Task: estimate the r2SCAN with spin–orbit coupling + Boltzmann transport with a constant mean free path result for antiperovskite Sc3InC in Pm-3m (r2SCAN structure) (remark: not checked against measurements; its Fermi surface is small, so slight doping could change this greatly).
Answer: transverse orbital magnetoresistance Δρ/ρ at Bλ = 100 T nm (averaged over three axes) 5.0 %, transverse orbital magnetoresistance Δρ/ρ at Bλ = 1000 T nm (averaged over three axes) 190 %, longitudinal orbital magnetoresistance Δρ/ρ at Bℓ = 100 T nm, averaged over three axes 1.5 % and longitudinal orbital magnetoresistance Δρ/ρ at Bℓ = 1000 T nm, averaged over three axes 13 %

Task: estimate the r2SCAN+rVV10 result for a 3-atom Rh nanocluster on the Ge(100)-(2×1) surface whose dimer atoms are each terminated by one H (lowest-energy configuration found, surface reaction allowed) (remark: this method missed its lab check; it reacts with the surface, and a lower structure may well be missing).
Answer: binding energy per atom relative to isolated adatoms (positive = bound) 1.12 eV, per-atom energy with the bulk metal as zero 0.77 eV and cohesive energy per atom of the adsorbed cluster, including its bonding to the surface, vs. free atoms (positive = bound) 5.02 eV

Task: estimate the r2SCAN meta-GGA result for polar orthorhombic Hf0.5Zr0.5O2 (space group 29) with cation-site Ga at 6.25% and compensating O vacancies on 1.56% of the O sublattice (0 GPa, Hf15Zr15Ga2O63 quasirandom supercell, single configuration, single domain, 1-axis on the long axis, 3-axis on the polarization vector as defined from cubic fluorite) (remark: not checked against measurements).
Answer: elastic tensor component C44 75 GPa, elastic tensor component C55 62 GPa and elastic tensor component C66 101 GPa

Task: estimate the HSE06 hybrid DFT result for O vacancy in the vicinity of the a-SiO2/a-ZrO2 interface (0.3 Å into the amorphous ZrO2 from interface 1, total charge 0, reaction: the O vacancy + H2 → 2 H on its cations) (remark: one path at one site in one model; the H2 is bound to the site; not checked against measurements).
Answer: E_a,rev 1.31 eV

Q: What does rev-vdW-DF2 give for the reaction Ti(CH3CH(CH3)OH)N* → TiN* + CH3CH(CH3)OH* on N/Ti-terminated TiN(100) (remark: this method puts whole depositions too far uphill)?
A: The reaction energy E_rxn, non-interacting separate adsorbates is 0.44 eV.

Q: What does HSE06 hybrid DFT give for the H_i–N_O center in baddeleyite-type HfO2 (charge +1, spin 1/2, on the O site with 3 Hf at a mean 2.08 Å, about C1 symmetry, nucleus: O with 3 Hf at 2.05 to 2.14 Å, 2.7 Å from the atom with the most spin) (remark: this charge is never the stable one)?
A: The ¹⁷O hyperfine coupling (A_xx + A_yy + A_zz)/3 is -6.96 MHz, the A_dip(¹⁷O) (A∥ = A_iso + 2A_dip) is -5.74 MHz, the ¹⁷O quadrupolar coupling constant C_Q is 1.59 MHz, the EFG asymmetry (V_xx − V_yy)/V_zz is 0.51, the site spin magnetisation (Voronoi-cell integration) is 0.032 electrons and the s-orbital spin population in the atom's PAW sphere is 0.001 electrons.

Q: What does r2SCAN on HSE06 geometries give for the O_i–V_Si center in 4H-SiC in P6_3mc, no. 186 (4H polytype, charge +1, spin 1/2, on the hexagonal site of Si, about Cs symmetry, nucleus: Si with 4 C at 1.88 to 1.89 Å, 4.59 Å from the atom with the most spin) (remark: a lower, rearranged state exists)?
A: The site spin magnetisation (Voronoi-cell integration) is 0.007 electrons.

Task: estimate the r2SCAN meta-GGA result for the H_i–H_i center in c-Si (charge 0, nearly D2d symmetry, atom: one of the defect's two H, with 1 H as neighbours).
Answer: Einstein frequency along the stiffest axis (all other atoms fixed) 2717 cm-1, ν̃_E (intermediate-stiffness axis, all other atoms fixed) 591 cm-1 and single-atom vibrational frequency in the softest direction with all other atoms frozen 472 cm-1

Q: What does a collision-limit estimate on ωB97M-V//PBE0-D3(BJ) give for the gas-phase reaction [GaMe2F]2 → 2 GaMe2F (remark: not checked against measurements)?
A: The maximum possible log10 k∞ at 200 °C, k∞ in s⁻¹ is 1.8, the maximum possible log10 k∞ at 300 °C, k∞ in s⁻¹ is 4.9 and the maximum possible log10 k∞ at 400 °C, k∞ in s⁻¹ is 7.1.

Q: What does r2SCAN ΔSCF on r2SCAN+rVV10 geometries give for an N atom (bonded to 2 C and Zr; one of 3 alike) of gaseous (cyclopentadienyl)tris(dimethylamido)zirconium (ZrCp(NMe2)3) (isolated molecular species) (remark: its lab check passed, but lacked some of these elements)?
A: The E_B(N 1s) (E_vac = 0, calibrated to one experimental line) is 402.87 eV, the ΔBE(N 1s) vs. gas-phase NH3 (reference N bonded to 3 H) is -2.65 eV, the N 1s initial-state shift vs. N bound to 3 H in NH3(g) is -0.28 eV and the screening term in ΔE_B(N 1s) relative to N bound to 3 H in NH3(g) is -2.37 eV.

Task: estimate the a collision-limit estimate on ωB97M(2)//PBE0-D3(BJ) result for the gas-phase reaction MnH(CO)5 → Mn(CO)5 + H (remark: not checked against measurements).
Answer: maximum possible log10 k∞ at 200 °C, k∞ in s⁻¹ -15.1, maximum possible log10 k∞ at 300 °C, k∞ in s⁻¹ -9.5 and maximum possible log10 k∞ at 400 °C, k∞ in s⁻¹ -5.6

Q: What does transition-state theory on r2SCAN+rVV10 (no better than guessing on published processes) give for the initial uptake of MoOCl4 after the inhibitor pyridine (100 Pa; a full layer wherever it stays) on pristine TiN(100) against an amorphous SiO2 surface carrying 4.1 OH groups per nm² (P_prec = 10 Pa) (remark: this method missed its lab check on sticking probabilities; first steps on ideal surfaces, not a film's selectivity; one patch of a glass that a learned potential made; the limits are for a further step that takes 1 s or no time; the slab has a lower form; this approach missed its lab check on selectivity; uptake on TiN(100) may be too high)?
A: The lower limit of log10(uptake rate on TiN(100) / uptake rate on SiO2) at 550 °C is -0.9 and the upper estimate of the log10 relative uptake rate, TiN (100) versus SiO2, at 550 °C is 2.3.

Q: What does optB86b-vdW on r2SCAN geometries give for dissolved Ga in NiSi in Pnma (rich limits set by the pure elements or spontaneous vacancies, ignoring other compounds) (remark: not checked against measurements)?
A: The activation energy for interstitial diffusion at equilibrium under Ni-rich conditions, referenced to the most stable site is 4.82 eV and the activation energy for interstitial diffusion at equilibrium under Si-rich conditions, referenced to the most stable site is 3.84 eV.

Q: What does a mean-field microkinetic model on rev-vdW-DF2 (worse than guessing on published processes) give for thermal ALD of Mo on Mo(110) from Mo(PhMe)2, then O3, then H2 (doses: 10 Pa for 2 s then 100 Pa for 10 s then 100 Pa for 10 s, with 5 s purges) (remark: this model missed its lab check; depends on steps whose barriers are unknown; the model has no sink for the precursor's carbon, so any that stays limits growth; saturation is unsure, as dense layers rebuild the surface; self-limited growth)?
A: The net growth per cycle (GPC) of Mo at 400 °C is 1.1 atoms/nm².

Q: What does a collision-limit estimate on PBE0-D3(BJ) give for the gas-phase reaction Al(acac)3 → Al(acac)2 + acac (acac: acetylacetonato) (remark: not checked against measurements)?
A: The maximum possible log10 k∞ at 200 °C, k∞ in s⁻¹ is -23.8, the maximum possible log10 k∞ at 300 °C, k∞ in s⁻¹ is -15.9 and the maximum possible log10 k∞ at 400 °C, k∞ in s⁻¹ is -10.3.

Q: What does r2SCAN ΔSCF on r2SCAN+rVV10 geometries give for an O atom (bonded to O, and to 2 Ru of the surface) of intact adsorbed O2 on (2×2)-O/Ru(0001) (0.25 ML, hcp hollow) (surface coverage 0.99 nm⁻²) (remark: at best metastable, as a reacted form is lower)?
A: The O 1s XPS peak position on a Fermi-referenced binding-energy scale calibrated with one measured line is 531.12 eV.

Q: What does PBE0-D3(BJ) give for the gas-phase reaction Cr(PF3)5 → Cr(PF3)4 + PF3?
A: The r(Cr-P), leaving ligand, reactant geometry is 2.202 Å, the total Mayer-Wiberg bond order to the leaving ligand is 0.72, the relaxed force constant (1/compliance constant) of the scissile bond is 178 N/m, the net charge on the dissociating ligand in the undissociated reactant from Bader analysis is -0.10 e and the electronic dissociation energy to unrelaxed fragments is 197 kJ/mol.

Task: estimate the r2SCAN+rVV10 result for Ti(OiPr)4 adsorbed on bare rutile SnO2(110) (intact molecule, surface coverage 0.58 nm^-2).
Answer: shortest bond from adsorbate Ti to surface O 2.66 Å, shortest bond from adsorbate O to surface Sn 2.16 Å, largest change in Ti-O bond length on adsorption 0.134 Å, largest change in C-O bond length on adsorption 0.061 Å and largest change in C–C bond distance upon adsorption -0.011 Å

Task: estimate the scalar-relativistic CCSD(T) result for an isolated pair of neutral P and Ir atoms (lowest electronic state found, head-on collision, by centre-of-mass energy) (remark: not checked against measurements; lacks spin-orbit coupling, which matters here).
Answer: distance of closest approach at 1 eV 1.594 Å, distance of closest approach at 3 eV 1.547 Å, distance of closest approach at 10 eV 1.436 Å, distance of closest approach at 30 eV 1.271 Å, distance of closest approach at 100 eV 1.041 Å and distance of closest approach at 300 eV 0.816 Å

Task: estimate the HISS result for a silicon dangling bond backed by three silicon atoms near the interface between nitrided SiO2 and (001) silicon (distance from interface 1 into the Si: 1.4 Å) (remark: one site in one model; shallow levels aren't counted).
Answer: stable charge state at the Si VBM 1 e and charge state of lowest formation energy at the Si conduction band minimum -1 e

Q: What does r2SCAN meta-GGA give for an O vacancy near the interface of amorphous HfO2 on amorphous InGa3Zn2O8 (2.0 Å into the amorphous HfO2 from interface 1, total charge +1, reaction: H in the O vacancy → the vacancy + H on a nearby anion) (remark: one path at one site in one model; may include a change elsewhere in the stack; the products have a lower arrangement; only H's modes are counted; not checked against measurements)?
A: The zero-point energy of the transition state minus that of the reactant state, with hydrogen is -0.066 eV, the zero-point vibrational energy (ZPVE) correction to the forward barrier height, deuterium case is -0.047 eV, the ZPE correction to the reverse activation energy (H) is -0.150 eV, the zero-point shift of the backward barrier, ²H is -0.106 eV, the ZPE correction to ΔE_rxn with ordinary hydrogen (protium) is 0.084 eV and the reaction-energy shift from zero-point motion for ²H is 0.059 eV.

Q: What does r2SCAN with HSE06 band edges + a polaron self-interaction correction give for the Al_Ge defect in rutile GeO2 (remark: such peaks were too low in GaN; this method missed its lab check on levels)?
A: The luminescence band maximum for radiative capture of an electron by the defect with charge 0 is 2.04 eV.

Task: estimate the r2SCAN meta-GGA result for the shifted antiphase boundary on (110) in GaN in F-43m, no. 216 (remark: not checked against measurements).
Answer: fault energy per unit area 1298 mJ/m²

Task: estimate the r2SCAN meta-GGA result for a Zn atom (bonded to 4 O; 2.41 Å from the defect) at an O vacancy holding two H (charge +2; as one H on metal and a hydroxyl; the missing O was bonded to 3 In; nearest metals In at 2.1 Å, In at 2.2 Å, In at 2.9 Å, Zn at 3.5 Å and In at 3.6 Å) in amorphous In-Zn-O with In:Zn = 1:5 (remark: such values missed their lab check; a learned potential made the glass).
Answer: nuclear quadrupole coupling constant C_Q of ⁶⁷Zn -16.1 MHz and electric-field-gradient (EFG) asymmetry η 0.78